r2SCAN with independent particles and HSE06's gap, at long wavelengths gives CuCsSe (P63/mmc) (gap: HSE06, wavelength: 589, thickness: 500) a long-wavelength refractive index (IPA) of 2.40 and a long-wavelength birefringence in the independent-particle approximation of 0.397.
r2SCAN+U with independent particles and r2SCAN+U's gap, at long wavelengths gives NiKO2 (C2/m) (gap: own, wavelength: 589, thickness: 500) a long-wavelength refractive index (IPA) of 2.47 and a long-wavelength birefringence in the independent-particle approximation of 0.727.
r2SCAN with independent particles and G0W0's gap, at long wavelengths predicts that Ga5AlB6O18 (P-1) (gap: G0W0, wavelength: 265, thickness: 500) has a long-wavelength refractive index (IPA) of 1.74 and a long-wavelength birefringence in the independent-particle approximation of 0.081.
r2SCAN+U with independent particles and r2SCAN+U's gap, at long wavelengths gives potassium ferrite (Pna21) (gap: own, wavelength: 589, thickness: 500) a long-wavelength refractive index (IPA) of 1.91 and a long-wavelength birefringence in the independent-particle approximation of 0.018.
r2SCAN+D4 with independent particles and HSE06's gap, at long wavelengths predicts that ordered YCuSe0.5S1.5 (P-1) (gap: HSE06, wavelength: 589, thickness: 500) has a long-wavelength refractive index (IPA) of 2.85 and a long-wavelength birefringence in the independent-particle approximation of 0.092.
r2SCAN with independent particles and HSE06's gap, at long wavelengths gives AlLiSeBr2 (C2221) (gap: HSE06, wavelength: 589, thickness: 500) a long-wavelength refractive index (IPA) of 1.86 and a long-wavelength birefringence in the independent-particle approximation of 0.005.
r2SCAN+rVV10 with independent particles and HSE06's gap, at long wavelengths gives TiCs2S3 (Cmcm) (gap: HSE06, wavelength: 589, thickness: 500) a long-wavelength refractive index (IPA) of 2.23 and a long-wavelength birefringence in the independent-particle approximation of 0.250.
r2SCAN+D4 with independent particles and HSE06's gap, at long wavelengths predicts that rhombohedral Sb2Te3 (R-3m) (gap: HSE06, wavelength: 589, thickness: 500) has a long-wavelength refractive index (IPA) of 6.03 and a long-wavelength birefringence in the independent-particle approximation of 0.598. In the lab, it shows a refractive index of 9 (trigonal).